Computed values

FeNi6Pt2 in C2/m was studied in r²SCAN+SOC, where its magnetic anisotropy constant equals 1.70 MJ/m³, its magnetic anisotropy energy equals 0.16 meV per magnetic atom, its magnetic anisotropy field equals 4.8 T, its magnetic hardness parameter equals 1.65 and its bound on the energy product equals 157 kJ/m³. Within r²SCAN+SOC, CoRhPt2 in P4/mmm is found to have a magnetic anisotropy constant of -0.023 MJ/m³ and a magnetic anisotropy energy of -0.0082 meV per magnetic atom. tetragonal cesium fluoride CsF2 in I4/mmm, No. 139 was studied in r²SCAN shifted to the HSE06 gap, where its theoretical onset above band gap equals 0.08 eV. Within r²SCAN shifted to the HSE06 gap, trigonal ordered Na0.5Li0.5NbTe2 in P-3m1, No. 164 is found to have an onset of direct absorption at 10 per μm of 1.57 eV. tetragonal intermetallic Sc2Au2Ga in P4/mbm, No. 127 was studied in DFT-r2SCAN, where its quadrupole coupling size (Au) equals 219 MHz and its highest NQR line (Au) equals 126 MHz. triclinic C20H12AgN3O3 in P-1, No. 2 was studied in r²SCAN+rVV10 shifted to the HSE06 gap, where its Abbe number equals 8.1. I on O's site in K3OI in Pm-3m (in the growth that favours it most) was studied in r²SCAN+rVV10 with HSE06 band edges (remark: further charges may be stable), where its formation energy with Fermi level at valence band top (charge +1) equals 0.24 eV and its formation energy with Fermi level at valence band top (charge 0) equals 2.53 eV. An Al_Ge center in monoclinic BaGa2Ge2O8 in P21/c, No. 14 (site 4e at 0.06 0.08 0.74, in the growth that favours it most) was studied in r²SCAN with HSE06 band edges (remark: further charges may be stable), where its formation energy with Fermi level in mid gap equals 1.20 eV. Within DFT-r2SCAN, LaYNiIr in Amm2 is found to have a quadrupole coupling size (Ir) of 277 MHz and a highest NQR line (Ir) of 153 MHz. tetragonal intermetallic Pt2ZnAl in P4/mmm, No. 123 was studied in DFT-r2SCAN, where its field gradient Vzz (Pt) equals 13.8 ×10²¹ V/m² and its field gradient's asymmetry (Pt) equals 0.00. Within HSE06+SOC, hole carriers in löllingite (FeAs2) is found to have a Seebeck coefficient at 600 K (doping 1e+20 per cm³) of 270 μV/K and a Seebeck coefficient at 600 K (doping 1e+21 per cm³) of 147 μV/K. Nb3Sb2Te5 in I-43m was studied in DFT-r2SCAN (remark: signs depend on the cell's orientation), where its ions' part of the Pockels coefficient (r41) equals 0.12 pm/V. tetragonal intermetallic Ti2FeGa2 in I41/amd, No. 141 was studied in r²SCAN+SOC, where its magnetic anisotropy constant equals -0.0087 MJ/m³ and its magnetic anisotropy energy equals -0.0041 meV per magnetic atom. Within r²SCAN with HSE06 band edges, a F_O center in triclinic ZnGa3ON3 in P1, No. 1 (site 1a at 0.48 0.48 0.7) is found to have a transition level above valence band (+1/0) of 2.58 eV. hexagonal intermetallic Y3PtGa3Sn2 in P-62m, No. 189 was studied in DFT-r2SCAN, where its field gradient Vzz (Pt) equals -3.56 ×10²¹ V/m² and its field gradient's asymmetry (Pt) equals 0.00. Within r²SCAN+rVV10, orthorhombic CdSnAsP in I212121, No. 24 is found to have a rms displacement at 298 K (Cd, a) of 0.127 Å, a rms displacement at 298 K (Cd, b) of 0.124 Å, a rms displacement at 298 K (Cd, c) of 0.129 Å, a rms displacement at 298 K (Sn, a) of 0.103 Å, a rms displacement at 298 K (Sn, b) of 0.101 Å and a rms displacement at 298 K (Sn, c) of 0.097 Å.